Simulation summary

| crystal | symmetry | case | functional | remark | result |
|---|---|---|---|---|---|
| Sn₄S₅Se₃ | Pm | 2D sheet, number of layers: 1 | LDA | doubtful | ionization potential 6.30 eV |
| SnGeTe2 | Cm | - | LDA | - | volume 27.9 Å³ per atom |